Simulation summary

## AuLa (Pnma, orthorhombic), r2SCAN structure, axes b < c < a
LAK + Boltzmann transport with a constant mean free path results
remark: the same calculation in r2SCAN missed its lab check
apparent carrier concentration from the magnitude of the mean Hall coefficient at 295 K: 2.40 ×10²² cm⁻³
295 K Hall mobility per nm of MFP: 1.08 cm²/(V s)

## Nb2C (P-3m1, trigonal), r2SCAN structure
r2SCAN + SOC + Boltzmann transport with a constant mean free path results
remark: the same calculation in r2SCAN missed its lab check; the lattice has imaginary phonons at 295 K in one or more functionals
apparent carrier concentration from the magnitude of the mean Hall coefficient at 295 K: 0.319 ×10²² cm⁻³
295 K Hall mobility per nm of MFP: 7.32 cm²/(V s)

## Hg2Pt (P4/mmm, tetragonal), r2SCAN structure
LAK + Boltzmann transport with a constant mean free path results
remark: the same calculation in r2SCAN missed its lab check; the lattice has imaginary phonons at 295 K in one or more functionals; the mean Hall coefficient's sign depends on the scattering that is assumed
apparent carrier concentration from the magnitude of the mean Hall coefficient at 295 K: 41.1 ×10²² cm⁻³
295 K Hall mobility per nm of MFP: 0.114 cm²/(V s)

## GaAuLi2 (F-43m, cubic), r2SCAN structure
r2SCAN + SOC + Boltzmann transport with a constant mean free path results
remark: the same calculation in r2SCAN missed its lab check
apparent carrier concentration from the magnitude of the mean Hall coefficient at 295 K: 11.1 ×10²² cm⁻³
295 K Hall mobility per nm of MFP: 0.616 cm²/(V s)

## Sn3PtBa (I4mm, tetragonal), r2SCAN structure
LAK + Boltzmann transport with a constant mean free path results
remark: the same calculation in r2SCAN missed its lab check
apparent carrier concentration from the magnitude of the mean Hall coefficient at 295 K: 2.41 ×10²² cm⁻³
295 K Hall mobility per nm of MFP: 1.21 cm²/(V s)

## Re3N (P-6m2, hexagonal), r2SCAN structure
HSE06 + Boltzmann transport with a constant mean free path results
remark: the same calculation in r2SCAN missed its lab check
apparent carrier concentration from the magnitude of the mean Hall coefficient at 295 K: 11.1 ×10²² cm⁻³
295 K Hall mobility per nm of MFP: 0.646 cm²/(V s)

## SrNi2Ge2 (I4/mmm), r2SCAN structure
PBEsol + Boltzmann transport with a constant mean free path results
remark: the same calculation in r2SCAN missed its lab check
apparent carrier concentration from the magnitude of the mean Hall coefficient at 295 K: 23.4 ×10²² cm⁻³
295 K Hall mobility per nm of MFP: 0.261 cm²/(V s)

## Ba2MgIr4Ge4 (Cmcm), r2SCAN structure, axes b < a < c
HSE06 + Boltzmann transport with a constant mean free path results
remark: the same calculation in r2SCAN missed its lab check; so anisotropic that a polycrystal's value can lie far from the mean
apparent carrier concentration from the magnitude of the mean Hall coefficient at 295 K: 0.706 ×10²² cm⁻³
295 K Hall mobility per nm of MFP: 2.57 cm²/(V s)